DFT results

trigonal Zr₂PtS₆ in P3̄m1, No. 164
functional: rVV10
formation energy per atom: -1.3 eV atom⁻¹